wurtzite aluminum nitride (space group P63mc), oxygen-hydrogen pair (O_N–H_i), net spin 1 μB at charge +1 and 0 μB at charge 0 | DD-r2SCAN (remark: one charge is never the lowest (negative U); such values missed their lab check) | vertical photoluminescence energy for electron capture at charge +1 3.00 eV | Franck-Condon photoionization energy for electron release from charge 0 6.00 eV | E_em for hole capture at q = 0 (vertical, if radiative) 0.65 eV | vertical excitation energy from the VBM to the defect level, initial charge state +1 3.65 eV
Si3N4/Al0.25Ga0.75N (polar faces), Ga atom (bonded to 3 N at 1.85 to 1.88 Å; 2.4 Å from the defect's centre; 4.1 Å into the Al0.25Ga0.75N from the interface at the N face (000-1) of Al0.25Ga0.75N) at an N vacancy (charge +3; 3.3 Å into the Al0.25Ga0.75N from the interface at the N face (000-1) of Al0.25Ga0.75N) in a stack | HSE (remark: one small model of the interface) | net charge on Ga from ground-state IAO population analysis 0.89 e
reaction Zr(CH3)2(Cp)* → Zr(CH3)(Cp)* + CH3* on Al-terminated D023-ZrAl3(110) | harmonic transition-state theory on optB88-vdW//rev-vdW-DF2 (remark: the same calculation in rev-vdW-DF2 missed its lab check on barriers) | log10 of the forward rate constant in s⁻¹ at 200 °C 10.2 | log10 of the forward rate constant in s⁻¹ at 300 °C 10.7 | log10 of the forward rate constant in s⁻¹ at 400 °C 11.1 | lg(k_rev/s⁻¹) at 300 °C, site-normalised, unit coverages 6.6
clean (110) surface of InAs, etch step CF3I(g) → CF3 (on 1 In) + I (on 1 As) (CF3I breaking its C-I bond), 1.57 nm² cell | ωB97M-V//r2SCAN+rVV10 (remark: not checked against measurements) | reaction barrier with respect to the adsorbed reactant 1.27 eV | transition-state energy vs. reactants at infinite separation 0.72 eV | reverse activation barrier, E_a,rev 1.42 eV